{"compound": "Ba2TiOF6", "space_group": "Cc", "system": "+3% uniaxial strain along [010], other dimensions held", "method": "GGA-PBEsol", "strain energy [meV/atom]": 3.567, "uniaxial stress (tension positive) [GPa]": 2.483}
{"compound": "Al₂YLaO₆", "space_group": "I4̄2m", "system": "under uniaxial strain of +0.8% in the [100] direction", "method": "GGA-PBEsol", "strain energy [meV/atom]": 0.594, "uniaxial stress (tension positive) [GPa]": 2.359}
{"compound": "lonsdaleite Ge", "system": "under uniaxial strain of +3% in the [112̄0] direction", "method": "RPBE", "strain energy [meV/atom]": 6.811, "uniaxial stress (tension positive) [GPa]": 2.987}
{"compound": "WS₂", "system": "isolated sheet, isotropic in-plane strain of +1%", "method": "PET-MAD-S 1.6+D3(BJ) (machine-learned potential)", "strain energy [meV/atom]": 3.675, "mean in-plane 2D stress (positive = tensile) [N/m]": 1.989}
{"compound": "WSe2", "system": "sheet, -1% biaxial strain in its plane", "method": "MACE-MPA-0+D3(BJ) (machine-learned potential)", "strain energy [meV/atom]": 2.763, "mean in-plane 2D stress (positive = tensile) [N/m]": -1.447}
{"compound": "HfZrS2Se2", "space_group": "P3m1", "system": "-1.2% biaxial strain in the (0001) plane", "method": "PET-MAD-S 1.6+D3(BJ) (machine-learned potential)", "strain energy [meV/atom]": 3.211, "mean in-plane normal stress in the tension-positive convention [GPa]": -1.821}
{"compound": "Ga3AlN4", "space_group": "Cm", "system": "-1.5% uniaxial strain along [001]", "method": "GFN1-xTB (tight binding)", "strain energy [meV/atom]": 1.304, "uniaxial stress (tension positive) [GPa]": -2.165}
{"compound": "ordered Cd₀.₂Mg₀.₈O", "space_group": "I4̄m2", "system": "(001) biaxial strain, ε = -2.4%", "method": "PET-OMat-S (machine-learned potential)", "strain energy [meV/atom]": 5.183, "mean in-plane normal stress in the tension-positive convention [GPa]": -2.777}